Simulation summary

Compound; Space group; Method; Density of states N(E) averaged over approximately E_F ± 0.2 eV [states/eV per atom]; Spin polarisation near the Fermi level [%]; Largest local magnetic moment (spin contribution) [μB]
ZrMnNi6; P4/mmm; r²SCAN+rVV10; 0.684; -47.76; 3.762